{"compound": "La₅Fe₆Co₁₃", "space_group": "R-3m", "method": "DFT (PBE)", "calculated E_g sampled on the k-grid (possibly larger than the full-zone gap, set to 0 when less than 0.1 eV) [eV]": 0.00}